Simulation summary

rhombohedral perovskite AlBiO₃ was studied in hybrid DFT (HSE06), where its calculated energy gap equals 4.22 eV.
Zr₄Ag intermetallic (I4/mmm, No. 139) was studied in hybrid DFT (HSE06), where its calculated energy gap equals 0.00 eV.